Formula	Space group	Functional	Calculated energy gap [eV]
hexagonal Cs3Na2SnAs3	P-62m, hexagonal	DFT-HSE06	1.32